{"compound": "triclinic C₆H₁₀Cu₄I₄N₈S₂", "space_group": "No. 2", "method": "r2SCAN+rVV10", "hole mass (at 2° from a) [m_e]": 2.3, "hole mass (at 10° from the normal to the ac plane) [m_e]": 47}
{"compound": "tetragonal Sr₅OS₄", "space_group": "No. 79", "method": "r2SCAN+rVV10", "bulk modulus [GPa]": 55}
{"compound": "Cs4As2O7", "space_group": "C2", "method": "HSE", "calculated least direct gap [eV]": 5.49, "calculated band gap with spin-orbit coupling [eV]": 5.49}
{"compound": "monoclinic potassium scandium chromium sulfide K₂ScCrS₄", "space_group": "No. 10", "method": "r²SCAN", "field gradient Vzz (Sc) [×10²¹ V/m²]": 1.06, "field gradient's asymmetry (Sc)": 0.64, "quadrupole coupling size (Sc) [MHz]": 5.64, "highest NQR line (Sc) [MHz]": 1.16, "field gradient Vzz (Cr) [×10²¹ V/m²]": 0.70, "field gradient's asymmetry (Cr)": 0.33}